| crystal | symmetry | system | theory | remark | result |
|---|---|---|---|---|---|
| Ti₂WC₂ | #160 | - | DFT-PBEsol | - | bulk elastic modulus 253 GPa |
| Ti₂Cl₃Br₃ | #189 | point defect Vac_Br⁰, 24-atom supercell | r2SCAN+D3(BJ) | - | computed maximum gap around the Fermi energy 1.107 eV; computed energy gap between occupied and unoccupied states 0.000 eV |
| Nb₂Ir₂In | #127 | - | r2SCAN+D3(BJ)+SOC | doubtful: it includes the strain energy of another functional's geometry | formation enthalpy -0.47 eV atom⁻¹ |
| Ca₂NiCuSn₄ | #38 | - | r2SCAN+rVV10 | doubtful: it includes the strain energy of another functional's geometry | formation enthalpy -0.46 eV atom⁻¹ |